* TlAgMn2Br6 (space group C2/c, monoclinic): r2SCAN+U+rVV10 mean atoms-in-molecules (AIM) basin volume for Tl 30.3 Å^3, mean atoms-in-molecules (AIM) basin volume for Ag 24.0 Å^3, mean atoms-in-molecules (AIM) basin volume for Mn 15.3 Å^3, mean atoms-in-molecules (AIM) basin volume for Br 38.3 Å^3
* Cs2SiH5F (space group I4mm, tetragonal): r2SCAN bulk modulus B_0 18 GPa